First-principles data

With r²SCAN, we obtain for tetragonal Ca₂BiI (space group #123) (P2/m configuration, 67% heteroatomic pairs) a calculated density of 5.019 g/cc and a mean distance to the closest neighbouring atom of 3.180 Å.
Calculations on orthorhombic Hf₃NiN (space group #63) with PBEsol yield a lowest ω_opt(Γ) (< 0 if imaginary) of 80.52 cm⁻¹.
Calculations on tetragonal Sc₂Cu₂In (space group #127) with LAK yield a formation energy per atom of -0.37 eV per atom.
Calculations on orthorhombic HfZr₅GaSb₂ (space group #38) (-1% equibiaxial strain in (001)) with LDA yield a computed electronic band gap of 0.00 eV.